formula; symmetry; case; theory; remark; biaxial strain coefficient of the formation energy, (001) plane, tensile strain positive, charge state q = 0 [meV/%]; dE_f/dε (uniaxial stress ∥ [100], tensile ε > 0, q = 0) [meV/%]
InGaZnO4 (indium gallium zinc oxide); P2/m, No. 10; complex of a W-on-In substitution and a Zn-on-Ga antisite defect, ordered cation distribution, stable (not metastable) configuration for each charge state; HSE06 hybrid DFT; "the supercell may bias an open shell's anisotropy; not checked against measurements"; 15; -4